DFT results

- InAl5P3Sb3 (#156): HSE (remark: doubtful: it includes the strain energy of another functional's geometry) formation enthalpy -0.35 eV per atom
- Hf4Ta4MnRu7 (#215): OFR2 formation enthalpy -0.52 eV per atom
- Na2LiAsSe4 (#82): PET-OMat-S (machine-learned potential) formation enthalpy -0.70 eV per atom
- AgSnSb (#156): GGA-PBEsol formation enthalpy 0.08 eV per atom
- AuCuNiSn (#40): r²SCAN formation enthalpy -0.02 eV per atom
- Au3Mg4 (#139): GGA-PBEsol formation enthalpy -0.53 eV per atom
- MnNiS2 (#115): r2SCAN+rVV10 (remark: doubtful: a missing or small moment may come from starting with too little spin, or none) formation enthalpy -0.51 eV per atom
- Ca3Au2Hg2Sb4 (#164): HSE (remark: doubtful: it includes the strain energy of another functional's geometry) formation enthalpy -0.66 eV per atom
- Hg4Se2STe (I-42m): PET-OMat-S (machine-learned potential) formation enthalpy -0.16 eV per atom
- Ti2Ni2Au (#127): SevenNet-l3i5 (machine-learned potential) formation enthalpy -0.51 eV per atom
- NaAgGaBO4 (#82): RPA@r2SCAN formation enthalpy -1.88 eV per atom
- TlCaSbCl6 (#149): HSE formation enthalpy -1.49 eV per atom